Calculated properties

1. gaseous GeCl4(NMe3)⁻, doublet, in loosely held pieces, anion of: tetrachloro(trimethylamine)germanium: ωB97X-D3(BJ) zero-point vibrational energy 3.458 eV
2. diamond cubic Si (Fd$\bar{3}$m), tin–hydrogen complex (Sn$_\text{Si}$–H$_\text{i}$), charge 0, spin 1/2, about C3v symmetry, nucleus: Si with 4 Si at 2.35 to 2.36 Å, 6.02 Å from the atom with the most spin, mean of 3 alike: PBEsol on HSE06 geometries (remark: this charge is never the stable one; sensitive to the k-mesh) N↑ − N↓ in the atom's Voronoi cell 0.011 electrons
3. an O vacancy in a stack of amorphous ZrO2 between TiN(001) electrodes, 6.0 Å from the electrode's outer plane at interface 1, in the amorphous ZrO2, at a site bonded to 3 Zr, 8.6×10¹³ per cm²: r2SCAN (remark: one site in one model; only metastable here; includes a wider rearrangement of the stack; a lone defect's would differ; not checked against measurements) defect formation energy, E$_{F}$ set by the metal electrode, μ from the total energy of the O$_{2}$ molecule 4.99 eV, energy cost of moving oxygen from this site to an interstitial site deep in the electrode (negative when favourable) 6.61 eV, O scavenging energy with this site's O substituting at an already empty N site in the electrode (negative = energy gain) 0.37 eV
4. amorphous InGaZnO4, O atom (bonded to 2 Ga and 1 Zn; 3.45 Å from the defect) at an O vacancy (charge +2; the missing O was bonded to 1 In and 2 Ga; nearest metals Ga at 1.9 Å, Ga at 2.2 Å, In at 2.3 Å, Zn at 2.8 Å and Zn at 2.9 Å): LAK on r²SCAN geometries (remark: such values missed their lab check; a learned potential made the glass) C_Q(¹⁷O) 4.13 MHz